## BaCu<sub>4</sub>P<sub>2</sub> (R-3m, no. 166), (10-11) facet, 6.9 Å thick
PBEsol results
remark: doubtful: the cells may differ in a second way, such as a distortion that only some of them made, so their differences needn't come from the stated change
mean density of states in a window of roughly ±0.2 eV centred on E<sub>F</sub>: 0.225 states/eV per atom

## Mg<sub>2</sub>Au<sub>3</sub>Ag<sub>3</sub> (Immm, no. 71)
r2SCAN-L results
mean density of states in a window of roughly ±0.2 eV centred on E<sub>F</sub>: 0.288 states/eV per atom

## Pd4Au4Ag, (100) film, about 8 Å thick (on the ordered crystal's own axes)
HSE06 results
mean density of states in a window of roughly ±0.2 eV centred on E<sub>F</sub>: 0.437 states/eV per atom

## WCuAl (P3112)
PBEsol results
mean density of states in a window of roughly ±0.2 eV centred on E<sub>F</sub>: 0.627 states/eV per atom